harmonic transition-state theory on optB88-vdW//rev-vdW-DF2 run on step in which adsorbed CHCCHCCCH and adsorbed O react to give adsorbed CHCCCHCC and adsorbed OH on Ru(10-11) (remark: the same calculation in rev-vdW-DF2 missed its lab check on barriers) finished: lg(k_f/s⁻¹) at 200 °C, site-normalised, unit coverages = -2.7, lg(k_f/s⁻¹) at 300 °C, site-normalised, unit coverages = 0.1, lg(k_f/s⁻¹) at 400 °C, site-normalised, unit coverages = 2.1, log10 of the reverse rate constant in s⁻¹ at 300 °C, per site at unit coverages = 4.3
harmonic transition-state theory on r2SCAN+rVV10//rev-vdW-DF2 run on cyclo[C(CHCH3)CHCHCHCHCH]* + O* → cyclo[C(CHCH2)CHCHCHCHCH]* + OH* on Mo(110) (remark: the same calculation in rev-vdW-DF2 missed its lab check on barriers) finished: lg(k_f/s⁻¹) at 200 °C, site-normalised, unit coverages = 1.7, lg(k_f/s⁻¹) at 300 °C, site-normalised, unit coverages = 3.7, lg(k_f/s⁻¹) at 400 °C, site-normalised, unit coverages = 5.1, log10 of the reverse rate constant in s⁻¹ at 300 °C, per site at unit coverages = 7.5